First-principles data

Calculations on AlB2-type WB2 with optB88-vdW yield a density of states within about 0.2 eV of the Fermi level of 0.494 states/eV per atom and a mean Fermi velocity of 6.832 10⁵ m/s.
Calculations on CdZnPb2SbP3 [P1, no. 1] (at 8 GPa) with PBEsol yield a density of states within about 0.2 eV of the Fermi level of 0.047 states/eV per atom.